First-principles data

FePS (space group P21/c) by r2SCAN (remark: without LO-TO splitting) -> highest-frequency Γ mode without LO–TO splitting 482 1/cm
orthorhombic LiGaSeS (space group I212121), -0.75% (001) biaxial strain by HSE06 (remark: without LO-TO splitting) -> highest-frequency Γ mode without LO–TO splitting 363 1/cm